Simulation summary

optB88-vdW predicts that orthorhombic FeSe2 has a calculated band gap of 0.3 eV. As measured, it has a band gap of 1.0 eV (orthorhombic).